{"formula": "C16H22N4NiO10S2", "sg": "P-1", "xc": "r2SCAN+rVV10", "Ni magnetic moment [μ_B]": 1.68}
{"formula": "RhPdSn", "sg": "Pnma", "xc": "r2SCAN", "width of the hyperbolic region [eV]": 0.00, "mean ε2 over 800–2500 nm (interband only, no Drude term)": 35}
{"formula": "HoPd2Si", "sg": "Pnma, no. 62", "xc": "r2SCAN", "interband contribution to ε2 at 3 eV": 11, "interband contribution to ε2 at 5 eV": 7.2}
{"formula": "Y2Ir5Zn5", "sg": "Pmmm, no. 47", "xc": "r2SCAN", "CIELAB lightness L*": 81, "a*": 1, "CIELAB b*": 5, "C* (CIELAB color)": 5}
{"formula": "Sc2ZrAu6", "sg": "C2/m, no. 12", "xc": "r2SCAN", "DOS(EF) [per eV per atom]": 0.34}
{"formula": "Gd3Sc5O12", "sg": "Ia-3d, no. 230", "xc": "r2SCAN", "NN Sc–O separation [Å]": 1.96, "NN Gd–O separation [Å]": 2.43}
{"formula": "Sn8Sb3", "sg": "R-3m, no. 166", "xc": "r2SCAN+rVV10", "width of the hyperbolic region [eV]": 0.00, "mean ε2 over 800–2500 nm (interband only, no Drude term)": 71}
{"formula": "La3IrSn2", "sg": "Pnma, no. 62", "xc": "r2SCAN", "La 5d electron count per atom (filled states)": 2.1, "DOS-weighted average of E − EF over occupied La 5d states [eV]": -1.99, "La 4f electron count per atom (filled states)": 0.2, "DOS-weighted average of E − EF over occupied La 4f states [eV]": -1.49, "Ir 5d electron count per atom (filled states)": 8.0, "DOS-weighted average of E − EF over occupied Ir 5d states [eV]": -2.50}
{"formula": "Ag3Zn5", "sg": "Cmmm, no. 65", "xc": "r2SCAN", "C44 [GPa]": 48.8, "C55 [GPa]": 55.0, "C66 [GPa]": 54.7}
{"formula": "Hg2I3Cl", "sg": "Pmm2", "xc": "r2SCAN+rVV10", "in-plane me* [m₀]": 0.22, "electron DOS mass mde [m₀]": 0.22, "effective conduction band density of states (300 K) [per cm³]": 2.7e+18, "energy separation to the next conduction band [eV]": 1.28, "mh* [m₀]": 0.90, "in-plane mh* [m₀]": 0.69}
{"formula": "K2CuP3S9", "sg": "P2_1/c, no. 14", "xc": "r2SCAN+rVV10", "effective mass of electrons along the crystallographic b axis [m₀]": 0.78, "me* (⊥ ab) [m₀]": 1.6, "conduction-band effective mass along a [m₀]": 4.0}
{"formula": "K2Np2O7", "sg": "Imma, no. 74", "xc": "r2SCAN", "average electron effective mass [m₀]": 3.50}
{"formula": "C10H6Te2", "sg": "P-1, no. 2", "xc": "r2SCAN+rVV10", "valence-band separation Ev1 − Ev2 [eV]": 0.02}
{"formula": "Zr4CoIr", "sg": "I422, no. 97", "xc": "r2SCAN", "Zr 4d electron count per atom (filled states)": 3.1, "DOS-weighted average of E − EF over occupied Zr 4d states [eV]": -1.83, "Co 3d electron count per atom (filled states)": 7.8, "DOS-weighted average of E − EF over occupied Co 3d states [eV]": -1.97, "Ir 5d electron count per atom (filled states)": 7.9, "DOS-weighted average of E − EF over occupied Ir 5d states [eV]": -3.56}
{"formula": "Ag2MgSnSe4", "sg": "I-42m, no. 121", "xc": "r2SCAN+rVV10", "Ag 4d electron count per atom (filled states)": 9.8, "occupied Ag 4d band center relative to the valence band maximum [eV]": -3.28, "Sn 5s electron count per atom (filled states)": 1.3, "occupied Sn 5s band center relative to the valence band maximum [eV]": -8.41, "Sn 5p electron count per atom (filled states)": 2.0, "Se 4p electron count per atom (filled states)": 4.9}
{"formula": "ScFe4Zn", "sg": "F-43m", "xc": "r2SCAN", "intensity reflection coefficient at 450 nm [%]": 51, "intensity reflection coefficient at 550 nm [%]": 56, "intensity reflection coefficient at 633 nm [%]": 56, "intensity reflection coefficient at 650 nm [%]": 58}